First-principles data

With DFT-r2SCAN, we obtain for SrRhCu2 (R3m) a mean ε2 over 800–2500 nm (interband only, no Drude term) of 19.
With DFT-HSE06, we obtain for Mn₃CrSn₂P₆O₂₄ (P1) a theoretical direct band gap of 1.67 eV and a theoretical E_g^SOC of 1.66 eV.